When an O atom (in C8H18HfO2; bonded to C and Hf, and to Hf of the surface) of the adsorbed product of the step O-H* + O-Hf(OtBu)3* → (O)2Hf(OtBu)2* + tBuOH (earlier: Hf(OtBu)4 binds at O-H and loses OtBu as tBuOH) on hydroxylated m-HfO₂(1̄11) with terminal and bridging OH coverages of 2.3 and 2.3 nm⁻² (coverage = 0.76/nm2) is calculated with r2SCAN ΔSCF on r2SCAN+rVV10 geometries (remark: its lab check passed, but had no case like this; the product may have lower forms), the O 1s core-level binding energy (CLBE, from the surface's pre-adsorption vacuum level, aligned to one measured peak) is 535.95 eV, the O 1s binding energy shift relative to the substrate peak is 0.74 eV, the ΔBE_initial(O 1s) vs. substrate peak is 0.19 eV and the core-hole screening contribution to the O 1s BE shift relative to the substrate signal is 0.55 eV.
When an O atom (in C6H13O3V; bonded to V) of the adsorbed product of the step O-VO(OiPr)2* + H → O-VO(OiPr)(OCMe2)* + H2 (earlier: VO(OiPr)3 binds at O-H and loses OiPr as iPrOH) on α-cristobalite SiO₂(101) with 4.9 Q³ silanols/nm² (coverage = 0.61/nm2) is calculated with PBEsol ΔSCF on r2SCAN+rVV10 geometries (remark: its lab check passed, but had no case like this; the product may have lower forms), the O 1s core-level binding energy (CLBE, from the surface's pre-adsorption vacuum level, aligned to one measured peak) is 535.83 eV and the O 1s binding energy shift relative to the substrate peak is -2.11 eV.